Simulation summary

Q: What does ωB97M-V//ωB97X-D3(BJ) give for the exchange reaction MoO2Cl2(g) + SiH2Cl2(g) → MoH(O)2Cl(g) + SiHCl3(g)?
A: The Eckart transmission coefficient for the highest-energy transition state at 100 °C is 1, the Eckart transmission coefficient for the highest-energy transition state at 200 °C is 1, the Eckart transmission coefficient for the highest-energy transition state at 300 °C is 1 and the Eckart transmission coefficient for the highest-energy transition state at 400 °C is 1.

Task: estimate the LAK on r²SCAN geometries result for Si3Ge:B (P-4m2, 12.5% of Ge sites, [B] = 1.5×10²¹ cm⁻³) (atomically ordered alloy, neutral dopants on a regular lattice, r2SCAN cell of the dopant-free crystal, SOC off) (remark: not checked against measurements).
Answer: Fermi energy measured down from the top of the valence band in the dopant-free host with as many holes and a uniform neutralizing background 0.420 eV

Q: What does HISS give for missing O atom near the interface of amorphous HfO2 with amorphous InGaZn4O7 (distance to interface 1 = 5.5 Å, in a-InGaZn4O7, nearest neighbors 1 × In, 3 × Zn) (remark: one site in one model; the glass itself may hold the carrier; a nearby site is lower; a lower state of another sort isn't counted; not converged with the cell's size; a lower structure may be missing; the same calculation in HSE06 missed its lab check)?
A: The (+2/0) charge transition level above the a-InGaZn4O7 VBM is 3.14 eV.

Task: estimate the ωB97M-V//ωB97X-D3(BJ) result for the gas-phase dissociation AsH(OMe)⁺ → AsH + OCH3⁺ (rearranged) (remark: not checked against measurements).
Answer: dissociation energy D_0 2.02 eV

Q: What does DFT-r2SCAN give for an O atom (bonded to 3 Ga; 3.75 Å from the defect) at interstitial H (charge -1; as H on metal; nearest metals Ga at 1.5 Å, Ga at 2.5 Å, In at 2.5 Å, Ga at 3.0 Å and Ga at 3.2 Å) in a-InGaO (In:Ga = 1:5) (remark: not checked against measurements; a learned potential made the glass; usually not the lowest form at this charge; includes a lasting rearrangement of the glass; without the cell's charged background, about 0.2 eV higher per unit of positive charge; with the core hole its sign may differ)?
A: The O 1s binding energy shift without final-state effects, relative to the O average in the defect-free film is -0.64 eV and the initial-state chemical shift of the O 1s XPS binding energy from the same atom's defect-free value is 0.07 eV.

Task: estimate the ωB97M-V/C-PCM//B3LYP-D4 result for the aqueous cleavage of the Ge-H bond of Ge(GeH3)F2-H (a cluster model of germanium) by F⁻ (3 further explicit waters, etchant at 1 mol/L, associative path) (remark: this method missed its lab check; the change with temperature is unreliable; ωB97M-V's barriers for Ge and SiGe are far above those from measured etch rates).
Answer: log10 of the Eyring rate constant per bond (s⁻¹) at 80 °C and 1 M etchant -8.0

Q: What does HSE06 on r²SCAN geometries give for a Zn atom (bonded to 4 O; 3.58 Å from the defect) at interstitial H (charge -1; as H on metal; nearest metals Zn at 1.6 Å, Ga at 2.4 Å, Zn at 2.8 Å, Zn at 2.9 Å and Zn at 3.0 Å) in a-In–Ga–Zn–O with cation ratio In:Ga:Zn = 1:3:6 (remark: such values missed their lab check; a learned potential made the glass; usually not the lowest form at this charge)?
A: The C_Q(⁶⁷Zn) is 32.8 MHz.

Task: estimate the rev-vdW-DF2 result for CH3N(CH2)NH2 adsorbed on Ni(111) (remark: this method missed its lab check).
Answer: formation energy relative to CH4(g), NH3(g) and H2(g) 2.41 eV

Q: What does RPBE ΔSCF on r²SCAN+rVV10 geometries give for a surface Co atom (bonded to 7 Si, and to Si of the adsorbate; 0.5 Å below the adsorbate-free surface's top heavy atom) beside reacted SiH2(NHtBu)2 (split into C8H21N2Si (on Co and Si) and H (on Co and Si)) on bare CoSi2(111) slab whose topmost trilayer is Si–Co–Si (coverage 0.91 × 10¹⁴ cm⁻²) (remark: its lab check passed, but had no case like this; its calibration, in a metal, may not carry over; other products may be lower)?
A: The Co 2p3/2 binding energy (referenced to the Fermi level, calibrated to one measured line) is 778.77 eV.

Q: What does RPBE-D3//r²SCAN+rVV10 give for SiCl4 adsorbed on bare wurtzite ZnO(10-10) (coverage 0.75 per nm², intact) (remark: not checked against measurements; at best metastable, as a reacted form is lower in r2SCAN+rVV10)?
A: The adsorption energy (negative if bound) is -0.52 eV.

Task: estimate the DFT-r2SCAN result for a Zn atom (bonded to 4 O; 3.85 Å from the defect) at interstitial H (charge +1; as a hydroxyl; nearest metals In at 2.5 Å, In at 2.7 Å, In at 2.7 Å, Zn at 2.8 Å and Zn at 2.9 Å) in a-InZnO (In:Zn = 1:1) (remark: such values missed their lab check; a learned potential made the glass; includes a lasting rearrangement of the glass).
Answer: C_Q(⁶⁷Zn) 11.5 MHz and quadrupole asymmetry parameter η 0.56

Q: What does B2GP-PLYP-D3(BJ)//ωB97X-D3(BJ) give for the dissociative attachment of a free electron to NH2Cl (gas phase, products NH2⁻ and Cl) (remark: not checked against measurements)?
A: The reaction threshold energy from thermochemistry at 0 K is 1.79 eV.